crystal	space group	theory	result
Tl3Pu3HfTe8	R-3m	r2SCAN+rVV10	magnitude of the Pu spin magnetic moment with spin-orbit coupling 4.80 Bohr magnetons
intermetallic Sr2Pt2In3Sn	Cm, #8	r2SCAN	reflectance at 450 nm 53 %; reflectance at 550 nm 49 %; reflectance at 633 nm 49 %; reflectance at 650 nm 50 %
strontium magnesium tin oxide SrMg2Sn2O7	I4/mmm, #139	r2SCAN	electron effective mass mn* (density of states) 0.33 m₀; effective density of states in the conduction band at 300 K 4.7e+18 cm⁻³; gap to the next-higher conduction band 2.20 eV; hole effective mass 1.5 m₀; valence-band density-of-states effective mass 3.3 m₀; effective DOS Nv (T = 300 K) 1.5e+20 cm⁻³
Fe3TiV2P6O24	P1, #1	r2SCAN+U	magnetic moment per atom 0.0 μ_B/atom
UBr2F2	C2/m, #12	r2SCAN+rVV10	electron effective mass parallel to the layers 15 m₀; electron effective mass mn* (density of states) 6.5 m₀; effective density of states in the conduction band at 300 K 4.2e+20 cm⁻³; E(next same-spin CB) − E(lowest CB) 0.07 eV; ΔE from CBM to opposite-spin CBM 0.88 eV; hole effective mass 28 m₀
BaGeTeO6	P-6c2	r2SCAN	number of electrons in occupied 5p states per Ba atom 5.9; band center ε_5p − E_VBM of occupied Ba states -9.63 eV; number of electrons in occupied 4s states per Ge atom 0.6; band center ε_4s − E_VBM of occupied Ge states -7.01 eV; number of electrons in occupied 4p states per Ge atom 0.9; band center ε_4p − E_VBM of occupied Ge states -3.95 eV
potassium lanthanum magnesium sulfide KLaMgS3	Pnma, #62	r2SCAN+rVV10	electron effective mass m* 2.50 m₀
K2SnAs2O8	P-3, #147	r2SCAN	⟨V_Bader⟩(K) 20.3 Å3; ⟨V_Bader⟩(Sn) 9.7 Å3; ⟨V_Bader⟩(As) 7.7 Å3; ⟨V_Bader⟩(O) 16.5 Å3
ordered TlIn0.5Al0.5Se2	C2, #5	HSE06	theoretical direct gap Eg^dir 2.71 eV; theoretical band gap with SOC 2.17 eV; theoretical minimum direct band gap with spin-orbit coupling 2.43 eV
thallium bismuth protactinium oxide Tl4BiPa3O12	Im-3m, #229	HSE06	theoretical band-gap energy 1.8 eV
scandium iridium silicide Sc2IrSi	P2_1/m, #11	r2SCAN	⟨V_Bader⟩(Sc) 11.1 Å3; ⟨V_Bader⟩(Ir) 27.0 Å3; ⟨V_Bader⟩(Si) 22.3 Å3
manganese nickel zinc carbide Mn2Ni4Zn2C	I4/mmm, #139	r2SCAN	electric field gradient (EFG) Vzz at carbon nuclei -1.42 ×10²¹ V/m²; η of the EFG at C 0.00
intermetallic YAu	Pnma, #62	r2SCAN	plasma frequency 3.05 eV; Fermi-surface rms average of vF 3.17 ×10⁵ m/s; bulk resistivity × electron mean free path 18.7 ×10⁻¹⁶ Ω m²; lowest Drude plasma frequency 2.77 eV; maximum Drude plasma frequency 3.27 eV; ρλ product along the best axis 15.9 ×10⁻¹⁶ Ω m²
platinum silver boride PtAgB	R-3m, #166	r2SCAN	Im ε_inter at ħω = 0.5 eV 9.6; Im ε_inter at ħω = 0.75 eV 59; Im ε_inter at ħω = 1 eV 40; Im ε_inter at ħω = 1.25 eV 30; Im ε_inter at ħω = 1.5 eV 28; Im ε_inter at ħω = 2 eV 23
thulium nickel oxide TmNiO3	Pnma, #62	r2SCAN+U	D(EF) 0.13 per eV per atom
ruthenium phosphide RuP3	P-1, #2	r2SCAN	B/G 1.32; longitudinal sound velocity vL 8.05 km/s; transverse elastic wave velocity vt 4.94 km/s; average sound speed v_avg 5.45 km/s; Debye temperature θD 654 K; minimal lattice thermal conductivity (k_min) 1.6 W m⁻¹ K⁻¹